Ca2Al2Se5 (space group P-3m1) by HSE06+D3 (remark: without LO-TO splitting) → maximum zone-center phonon frequency (no LO-TO splitting) 477 cm-1
rhombohedral Hf$_{2}$Nb$_{3}$Pt (space group No. 166) by PET-OMAD-S (machine-learned potential) (remark: without LO-TO splitting) → maximum zone-center phonon frequency (no LO-TO splitting) 275 cm-1
trigonal HfZrSnTe6 (space group P312, #149) by r2SCAN+D3(BJ) (remark: without LO-TO splitting) → maximum zone-center phonon frequency (no LO-TO splitting) 191 cm-1
Pb2Sn3HgTe6 (space group Cm) by SevenNet-l3i5 (machine-learned potential) (remark: without LO-TO splitting) → maximum zone-center phonon frequency (no LO-TO splitting) 112 cm-1
C11b Zr$_{2}$Pd by EAM (force field) (remark: without LO-TO splitting) → maximum zone-center phonon frequency (no LO-TO splitting) 182 cm-1
tetragonal Ca$_{2}$VO$_{4}$ (space group No. 139) by r2SCAN (remark: without LO-TO splitting) → maximum zone-center phonon frequency (no LO-TO splitting) 662 cm-1
trigonal In$_{2}$PAs (space group No. 156), ε$_{biax}$ = -2.4% in the (0001) plane by r2SCAN (remark: without LO-TO splitting) → maximum zone-center phonon frequency (no LO-TO splitting) 336 cm-1
ZrN (space group P-62m), +1.2% biaxial strain in the (0001) plane by HSE06 (remark: without LO-TO splitting) → maximum zone-center phonon frequency (no LO-TO splitting) 683 cm-1
Rh2Ni2Mg3In (space group Fmmm), -3% biaxial strain in the (100) plane by PBEsol (remark: without LO-TO splitting) → maximum zone-center phonon frequency (no LO-TO splitting) 366 cm-1
rhombohedral MgCaSe$_{2}$ (space group No. 160) by r2SCAN (remark: without LO-TO splitting) → maximum zone-center phonon frequency (no LO-TO splitting) 289 cm-1
tetragonal CsMg$_{4}$P$_{3}$ (space group No. 123), in the CsMg$_{4}$As$_{3}$ lattice by r2SCAN (remark: without LO-TO splitting) → maximum zone-center phonon frequency (no LO-TO splitting) 347 cm-1
trigonal CsIrTe$_{2}$ (space group No. 164) by r2SCAN (remark: without LO-TO splitting) → maximum zone-center phonon frequency (no LO-TO splitting) 173 cm-1